r2SCAN+rVV10 gives CuGeAsS (space group R3m) an elastic shear modulus of 40 GPa and a modulus of elasticity in tension of 102 GPa.
r2SCAN+rVV10 gives Si(SeO4)2 (space group C2/c) an elastic shear modulus of 15 GPa and a modulus of elasticity in tension of 36 GPa.
r2SCAN meta-GGA gives La2CdGe3 (space group Pnma) an elastic shear modulus of 41 GPa and a modulus of elasticity in tension of 101 GPa.
r2SCAN meta-GGA gives TiMnAs2 (space group P-3m1) an elastic shear modulus of 63 GPa and a modulus of elasticity in tension of 153 GPa.
r2SCAN meta-GGA predicts that Sc6MgNi2 (space group Immm) has an elastic shear modulus of 20 GPa and a modulus of elasticity in tension of 55 GPa.
r2SCAN meta-GGA gives double perovskite Nd2ZnIrO6 an elastic shear modulus of 54 GPa and a modulus of elasticity in tension of 148 GPa.
r2SCAN meta-GGA gives Ni2TiSi (space group P63/mmc) an elastic shear modulus of 105 GPa and a modulus of elasticity in tension of 267 GPa.
r2SCAN meta-GGA gives HfSbTe (space group C2/m) an elastic shear modulus of 59 GPa and a modulus of elasticity in tension of 144 GPa.
r2SCAN meta-GGA predicts that YInO3 (space group R-3) has an elastic shear modulus of 62 GPa and a modulus of elasticity in tension of 165 GPa.
r2SCAN+rVV10 predicts that Ca2In2SeS4 (space group P-3m1) has an elastic shear modulus of 17 GPa and a modulus of elasticity in tension of 46 GPa.
r2SCAN meta-GGA gives ordered Mg0.25Cd0.75Se (space group P-43m) an elastic shear modulus of 16 GPa and a modulus of elasticity in tension of 43 GPa.
r2SCAN+rVV10 predicts that Sr2CdBr6 (space group P2_1/c) has an elastic shear modulus of 11 GPa and a modulus of elasticity in tension of 30 GPa.